{"compound": "[GeCl2(H2O)](aq)", "system": "trigonal pyramidal, spin multiplicity 1", "method": "ωB97M-V/SMD//B3LYP-D4 with no outer waters", "partial charge on Ge from IAO population analysis [e]": 0.68, "average Cl ligand charge (IAO) [e]": -0.45, "q_IAO(H2O ligand) [e]": 0.22, "most positive IAO partial charge among the hydrogen atoms [e]": 0.445}